Computed values

When ordered Ga$_{0.5}$Al$_{0.5}$N (R3m) (+3% equibiaxial strain in (0001)) is calculated with PET-MAD-S 1.6 (machine-learned potential), the lowest zone-centre optic mode frequency (negative when imaginary) is 190.2 cm⁻¹.
We ran PBEsol on VPtSSe$_{3}$ (P3m1) (+3% shear deformation between [1$\bar{1}$00] and [0001]) and found that its DOS within ~0.2 eV of E$_{F}$ is 0.459 states/eV per atom, its near-E$_{F}$ spin polarization is 75.82 % and its largest single-site spin moment (m$_{max}$) is 1.759 Bohr magnetons.
When a 2D sheet of SnCdSSe (-1.6% in-plane biaxial strain) is calculated with PBEsol (remark: without LO-TO splitting), the top zone-centre optical mode is 257 cm⁻¹.
We ran SCAN on Co$_{2}$PtNi (C2/m) and found that its net spin moment is 1.20 μB/atom.
When EuGa2P2 (P2/m) is calculated with PBE+U, the volume is 22.5 Å³/atom.
When BaHfCr$_{2}$O$_{7}$ (Imma) is calculated with HSE06, the net spin moment is 0.36 μB/atom.
We ran PBEsol on hexagonal La$_{2}$O$_{2}$S (P$\bar{3}$m1) (+2.4% biaxial (10$\bar{1}$0) strain at constant perpendicular cell length) and found that its harmonic mean of the directional hole effective masses is 1.402 m_e, its E$_{strain}$ is 15.27 meV/atom and its ⟨σ$_{∥}$⟩ (tension positive) is 5.214 GPa.
We ran PBEsol on Zr$_{4}$Cr$_{3}$N$_{7}$ (C2/m) and found that its net spin moment is 0.51 μB/atom.
When CuGaCr$_{2}$Se$_{6}$ (R3) is calculated with PBE, the DOS within ~0.2 eV of E$_{F}$ is 0.345 states/eV per atom, the near-E$_{F}$ spin polarization is 53.12 % and the largest single-site spin moment (m$_{max}$) is 2.757 Bohr magnetons.
We ran HSE06 on CdMgSSe (P3m1) and found that its calculated E$_{gap}$ is 2.35 eV.
When MgTiO$_{3}$ (P4mm) (under 2.5 GPa) is calculated with HSE06, the calculated min. direct gap is 4.967 eV. Experiment gives MgTiO3 (R-3) at ambient pressure a band gap of 3.7 eV (298 K).
We ran LDA on CrMoN$_{2}$ (P$\bar{3}$m1) (remark: doubtful) and found that its volume is 8.7 Å³/atom.